First-principles data

PBE+D3(BJ) run on Ba1 Te6 Zr1 (Amm2), +1.5% biaxial strain in the (001) plane finished: mean atomic volume = 31 A^3/atom
PBEsol run on Ge1 Se4 Sr3 (Pm-3m) finished: bulk modulus = 48 GPa
rigid-ion Morse (force field) run on MgZn3O4 (Pmm2), -3% biaxial strain in the (001) plane, other dimensions held finished: strain energy = 21.34 meV atom⁻¹, mean biaxial stress (tension positive) = -10.42 GPa
PBEsol run on Cd2 Mg1 Se3 (Cmc21), on the lattice of MgCd2S3 (remark: without LO-TO splitting) finished: highest-frequency Γ mode without LO–TO splitting = 354 1/cm
PBE+D3(BJ) run on ordered Al0.75In0.25P (P-43m), -0.5% uniaxial strain along [001] finished: mean atomic volume = 22 A^3/atom
LDA run on Ge1 Ni3 Si3 V1 (Pm) finished: mean atomic volume = 12 A^3/atom
PET-MAD-S 1.6 (machine-learned potential) run on Al2 As2 P1 Sb1 (Cm) finished: mean atomic volume = 24 A^3/atom
LDA run on reidite-type hafnium(IV) silicate finished: calculated E_g (direct) = 4.863 eV